Simulation summary

We ran r2SCAN on AuIrF₆ (P1̄, triclinic) and found that its average net Bader charge per Au atom is 1.19 e, its average net Bader charge per Ir atom is 2.25 e and its average net Bader charge per F atom is -0.57 e.